Calculated properties

* amorphous mixed oxide of indium, gallium and zinc in the atomic proportions 3:1:1, In atom (neighbours O at 2.07, 2.09, 2.10, 2.18, 2.20 and 2.55 Å; nearest metal In at 3.01 Å; 2.95 Å from the defect) at interstitial H (charge +1; as a hydroxyl; nearest metals In at 2.4 Å, Zn at 2.6 Å, In at 2.6 Å, In at 2.9 Å and Ga at 3.0 Å): DFT (r2SCAN) (remark: such values missed their lab check, which had only other elements; a learned potential made the glass) QCC C_Q for In-115 -240 MHz, electric-field-gradient (EFG) asymmetry η 0.82